{"formula": "α-quartz SiO2", "sg": "P3_221", "case": "substitutional tin on the silicon site adjacent to substitutional aluminum on the silicon site, net spin 0 μB at charge -1 and 1 μB at charge -2", "xc": "r2SCAN meta-GGA", "remark": "the same atoms are lower as another defect; the pair isn't bound at some charges; such energies were too low in their lab check", "E_abs for electron photoemission to the conduction band from q = -2 (vertical) [eV]": 2.24, "vertical photoluminescence energy for hole capture at charge -2 [eV]": 4.37}
{"formula": "SiO2 on Si(001) under 1.5% biaxial tension", "case": "Si atom (bonded to 3 Si at 2.37 to 2.48 Å; 2.1 Å from the defect's centre; 8.6 Å into the Si from the interface) at a Si vacancy (charge +1; spin moment 1 μB; 7.6 Å into the Si from the interface) in a stack", "xc": "PBEsol ΔSCF on HSE06 geometries", "remark": "atoms' shifts narrowly missed their lab check; one small model of the interface; the frozen core made Si's shifts 12% too large in test molecules", "initial-state term of ΔEB(Si 2p) relative to the same atom in the defect-free model [eV]": 0.84, "final-state contribution to the Si 2p core-level shift relative to the same atom without the defect [eV]": -0.43}
{"formula": "wurtzite GaN", "case": "beryllium interstitial adjacent to substitutional lithium on the gallium site, charge +1, spin 1/2, about Cs symmetry, nucleus: N with 4 Ga at 1.94 to 1.95 Å, 2.97 Å from the atom with the most spin, mean of 2 alike", "xc": "PBEsol on HSE06 geometries", "isotropic hyperfine parameter A_iso of ¹⁴N [MHz]": 1.86, "dipolar hyperfine coupling T of ¹⁴N (A∥ = A_iso + 2T) [MHz]": 2.85, "CQ(¹⁴N) [MHz]": 0.29, "spin-up minus spin-down electron count in the atom's Voronoi cell [electrons]": 0.054}
{"formula": "Ir(111), with a quarter layer of O in fcc hollows (2×2)", "case": "Si atom (bonded to 3 H and N) of intact adsorbed SiH3(NMe2), coverage 0.98 per nm²", "xc": "RPBE ΔSCF on r2SCAN+rVV10 geometries", "remark": "its lab check passed, but had no case like this; at best metastable, as a reacted form is lower", "BE(Si 2p3/2) relative to the Fermi edge with single-line experimental calibration [eV]": 100.68}
{"formula": "CHC(O)CHC(O)O* + O* → CC(O)CHC(O)O* + OH* step on the (100) surface of Rh", "xc": "harmonic transition-state theory on RPBE//rev-vdW-DF2", "log₁₀(k1/s⁻¹), forward step, per site with θ = 1 for each adsorbed reactant, T = 200 °C": 2.1, "log₁₀(k1/s⁻¹), forward step, per site with θ = 1 for each adsorbed reactant, T = 300 °C": 4.0, "log₁₀(k1/s⁻¹), forward step, per site with θ = 1 for each adsorbed reactant, T = 400 °C": 5.3, "300 °C reverse rate constant per site at unit coverages, log10(k/s⁻¹)": 0.1}
{"formula": "β-ZrF4(100) with one ZrF4 adunit", "case": "reaction Zr(tfac)* + 3 F* → ZrF3(tfac)(g) (tfac = trifluoroacetylacetonate) at the added Zr atom (originally bonded to 6 F), 1.54 nm² cell", "xc": "HSE06-D3(BJ)//r2SCAN+rVV10", "remark": "not checked against measurements", "etch product desorption energy [eV]": 2.24}
{"formula": "wurtzite CdSe (P63mc) with In on 2.78% of the Cd sites (4.9×10²⁰ cm⁻³)", "case": "periodic array of neutral dopants, at the undoped r2SCAN+rVV10 lattice, no spin-orbit coupling", "xc": "TASK on r2SCAN geometries", "remark": "not checked against measurements", "unfolded spectral weight at the Fermi level [%]": 56, "proportion of the band's wavefunction weight on In sites at E = EF [%]": 21, "projected weight of the undoped band on the atom to be replaced, at the Fermi surface [%]": 1.5}
{"formula": "amorphous In-Ga-Zn-O (In:Ga:Zn = 1:1:4)", "case": "O atom (neighbours Ga at 1.86 Å (which has 4 O), Zn at 1.93 Å (4 O), In at 2.13 Å (3 O); 2.64 Å from the defect) at an O vacancy (charge 0; the missing O was bonded to 1 In and 2 Zn; nearest metals Zn at 1.6 Å, Zn at 1.7 Å, In at 1.8 Å, Zn at 2.8 Å and In at 3.0 Å), 1 eV broadening, energy scale calibrated to ZnO's measured peak", "xc": "r2SCAN with a full core hole", "remark": "not checked against measurements; a learned potential made the glass", "cross section at the 1st of 2 maxima in the O K-edge NEXAFS spectrum [Mb]": 1.15, "σ_peak (O K-edge, 2nd of 2 peaks) [Mb]": 0.41}
{"formula": "C", "sg": "Fd-3m", "case": "substitutional cobalt atom, charge -2, 3 unpaired electrons, no free-carrier scattering, 1e20 defects/cm³", "xc": "r2SCAN + T-matrix and Boltzmann transport", "remark": "this method missed its lab check on dopants that give free carriers; leaves out scattering by the defect's spin or reorientation", "mean phonon-defect scattering rate at 4 THz (mass perturbation only) [ns⁻¹]": 0.83, "mean phonon-defect scattering rate at 6 THz (mass perturbation only) [ns⁻¹]": 6.3, "mean phonon-defect scattering rate at 8 THz (mass perturbation only) [ns⁻¹]": 42, "mean phonon-defect scattering rate at 12 THz (mass perturbation only) [ns⁻¹]": 350, "mean phonon-defect scattering rate at 16 THz (mass perturbation only) [ns⁻¹]": 86, "mean phonon-defect scattering rate at 24 THz (mass perturbation only) [ns⁻¹]": 74}
{"formula": "NbC", "sg": "Fm-3m", "case": "cleavage fracture on (111) planes, cut between atomic planes 1.29 Å apart, with C outermost on one side and Nb on the other", "xc": "r2SCAN+rVV10 on r2SCAN geometries", "remark": "not checked against measurements; r2SCAN probably overstates the clean faces' magnetism", "rigid W_sep (both faces together, unrelaxed) [J/m²]": 10.48, "peak cohesive stress in unrelaxed cleavage, approximated by the stress at r2SCAN's peak-stress opening [GPa]": 67.0}
{"formula": "α-Al2O3", "sg": "R-3c", "case": "Ga on Al's site next to Ge on Al's site, charge -1, atom: Ge with 6 O at 2.07 to 2.30 Å, part of the defect", "xc": "PBEsol ΔSCF on r2SCAN geometries", "remark": "such values missed their lab check", "ΔEB(Ge 2p) relative to Ge_Al (q = +1) [eV]": -2.93}
{"formula": "amorphous indium gallium oxide with an atomic In:Ga ratio of 1:2", "case": "In atom (bonded to 5 O; 3.93 Å from the defect) at an O vacancy (charge +2; the missing O was bonded to 1 In and 2 Ga; nearest metals Ga at 2.1 Å, In at 2.1 Å, Ga at 2.2 Å, Ga at 2.6 Å and Ga at 3.4 Å)", "xc": "LAK on r2SCAN geometries", "remark": "such values missed their lab check, which had only other elements; a learned potential made the glass", "C_Q (e²qQ/h) of ¹¹⁵In [MHz]": -229}
{"formula": "reaction AlH2(EtCp)* → AlH2* + (EtCp)* on Al-terminated NiAl(100)", "xc": "RPBE//rev-vdW-DF2", "remark": "an adsorbate's ring lies on the surface, and has nearly left its metal; the barrier may be far too high, as the top wasn't joined to the reactant; no saddle, as the path falls straight to the products", "Ea along the proposed path (from the adsorbed reactant) [eV]": 0.25}
{"formula": "sixfold-coordinated site on the α-AlF3 (01-12) surface", "case": "ligand transfer F* + Si(CH3)3(NMe2) → NMe2* + SiF(CH3)3, which hands NMe2 to a top Al atom (originally bonded to 6 F), 1.92 nm² cell", "xc": "RPBE//r2SCAN+rVV10", "remark": "r2SCAN+rVV10 missed its lab check on barriers; a higher saddle may lie on the way; the barrier may be largely the molecule's release from another site", "barrier height measured from the adsorbed state [eV]": 0.72, "transition-state energy relative to the separated reactants [eV]": 1.27, "energy barrier of the back reaction from the adsorbed products [eV]": 1.02, "overall barrier including desorption (largest rise from any state to a later one) [eV]": 1.27}
{"formula": "amorphous In-Ga-Zn-O (In:Ga:Zn = 1:3:6)", "case": "Ga atom (bonded to 4 O at 1.80 to 1.88 Å), defect-free, quenched sample 7", "xc": "HSE06 on r2SCAN geometries", "remark": "such values missed their lab check; a learned potential made the glass", "⁷¹Ga C_Q [MHz]": -15.2}
{"formula": "amorphous Ga-Zn oxide (Ga:Zn = 1:1)", "case": "Ga atom (bonded to 4 O; 3.29 Å from the defect) at interstitial H (charge -1; as a hydroxyl; nearest metals Zn at 2.5 Å, Zn at 2.6 Å, Zn at 3.0 Å, Ga at 3.0 Å and Zn at 3.2 Å)", "xc": "LAK on r2SCAN geometries", "remark": "such values missed their lab check; a learned potential made the glass; metals trap two of the electrons", "⁷¹Ga C_Q [MHz]": 7.2}
{"formula": "tetragonal SrTiO3", "sg": "I4/mcm", "case": "Os on Ti's site, net spin 2 μB at charge 0 and 1 μB at charge -1", "xc": "r2SCAN + one-dimensional multiphonon theory with HSE06 coupling", "remark": "the carrier changes its orbital on the way; depends on the cell's size; may include a distortion of the host itself; from an extrapolated curve; other routes probably dominate; such values missed their lab check badly, and real capture can be far faster", "direct MPE hole capture cross section at 300 K (initial charge -1) [cm²]": 4e-22}
{"formula": "amorphous In-Zn oxide (In:Zn = 1:1)", "case": "In atom (bonded to 5 O; 3.98 Å from the defect) at interstitial H (charge -1; as H on metal; nearest metals Zn at 1.7 Å, Zn at 1.8 Å, Zn at 2.8 Å, Zn at 3.1 Å and In at 3.5 Å)", "xc": "r2SCAN meta-GGA", "remark": "not checked against measurements; a learned potential made the glass; usually not the lowest form at this charge; without the cell's charged background, about 0.2 eV higher per unit of positive charge; with the core hole its sign may differ", "initial-state In 1s core-level binding energy shift relative to the In average in the defect-free film [eV]": 0.11, "initial-state indium 1s core-electron binding energy minus that of the same atom without the defect [eV]": -0.10}
{"formula": "amorphous In-Zn oxide (In:Zn = 2:1)", "case": "O atom (neighbours In at 2.12 Å (which has 5 O), In at 2.13 Å (5 O), In at 2.42 Å (5 O), In at 2.49 Å (6 O); 2.44 Å from the defect) at an O vacancy (charge +2; the missing O was bonded to 4 In; nearest metals In at 2.4 Å, In at 2.4 Å, In at 2.7 Å, In at 2.9 Å and Zn at 3.6 Å)", "xc": "r2SCAN with a full core hole", "remark": "such values missed their lab check; a learned potential made the glass", "O K-edge XAS onset shift vs. the same atom in the defect-free structure [eV]": -0.21, "O K-edge absorption centroid shift relative to the same atom without the defect [eV]": -0.24}
{"formula": "Ru", "sg": "P6_3/mmc", "case": "H-O interstitial pair, 96-site supercell", "xc": "RPBE on rescaled r2SCAN geometries", "remark": "not checked against measurements", "binding energy of the lowest-energy configuration found (positive = attractive) [eV]": -0.002}
{"formula": "decomposition of surface-bound CH2CH2N(CH2)CH2 to surface-bound CH2CH2NCH2 and CH2 on aluminum-terminated Ni2Al3(10-11)", "xc": "r2SCAN+rVV10//rev-vdW-DF2", "remark": "not checked against measurements", "ΔE_rxn (species adsorbed separately) [eV]": -0.57}
{"formula": "wurtzite AlN", "sg": "P63mc", "case": "O on N's site next to Ti on Al's site, charge 0, spin 1, about Cs symmetry, nucleus: Al with 4 N at 1.85 to 1.90 Å, 3.19 Å from the atom with the most spin", "xc": "HSE06 hybrid DFT", "²⁷Al CQ [MHz]": -4.03, "EFG asymmetry parameter η": 0.27, "spin-up minus spin-down electron count in the atom's Voronoi cell [electrons]": 0.013, "local s-channel spin population (PAW-sphere projection) [electrons]": 0.001, "net p-electron spin within the atom's projector augmented-wave sphere [electrons]": 0.002, "d-projected spin magnetization within the atom's PAW sphere [electrons]": 0.002}
{"formula": "2D heterojunction of monolayer GaSe and polar α-In2Se3-structured monolayer In2Te3", "case": "2×2 on √3×√3 cells, rotated by 30°, the polar layer strained to fit, the polar layer's dipole away from GaSe, which lies on its sixfold side", "xc": "HSE06-D3(BJ) on r2SCAN+rVV10 geometries", "remark": "not checked against measurements", "electrostatic potential jump across the slab, top minus bottom vacuum [V]": -0.954}
{"formula": "gaseous C5Me5H", "case": "name: pentamethylcyclopentadiene", "xc": "binary-encounter-Bethe (BEB) theory on G0W0 levels//ωB97X-D3(BJ)", "remark": "not checked against measurements", "Maxwellian-averaged ionization rate coefficient at an electron temperature of 2 eV [m³/s]": 1e-15, "Maxwellian-averaged ionization rate coefficient at an electron temperature of 3 eV [m³/s]": 6.6e-15, "Maxwellian-averaged ionization rate coefficient at an electron temperature of 5 eV [m³/s]": 3.9e-14, "Maxwellian-averaged ionization rate coefficient at an electron temperature of 10 eV [m³/s]": 2e-13}